Simulation summary

crystal  space group  system  theory  remark  result
B1 MgO  -  gold-on-magnesium substitution (AuMg), charge +2, spin 1/2, about D4h symmetry  DD-PBE0 on HSE06 geometries  -  N↑ − N↓ summed over all Au atoms 0.39 electrons; N↑ − N↓ summed over all Mg atoms 0.00 electrons; N↑ − N↓ summed over all O atoms 0.60 electrons
β-Ga₂O₃  -  gold-on-gallium substitution (AuGa), S = 1/2 center of charge -1 and roughly C1 symmetry, on the Ga site coordinated by 6 O at 2.00 Å on average  PBEsol on HSE06 geometries  -  N↑ − N↓ summed over all Au atoms 0.52 electrons; N↑ − N↓ summed over all Ga atoms 0.02 electrons; N↑ − N↓ summed over all O atoms 0.47 electrons
3C-SiC  F-43m  Au on Si's site, 3C polytype, charge +1, spin 1, about C1 symmetry  DFT-HSE06  the ground state is unsure  N↑ − N↓ summed over all Au atoms 0.36 electrons; N↑ − N↓ summed over all C atoms 1.49 electrons; N↑ − N↓ summed over all Si atoms 0.15 electrons
Si-I  -  complex of gold on a lattice site and germanium on a lattice site (AuSi–GeSi), 0 charge state, S = 3/2, near-C3v symmetry  PBEsol on HSE06 geometries  the ground state is unsure  N↑ − N↓ summed over all Au atoms 0.45 electrons; N↑ − N↓ summed over all Ge atoms 0.24 electrons; N↑ − N↓ summed over all Si atoms 2.30 electrons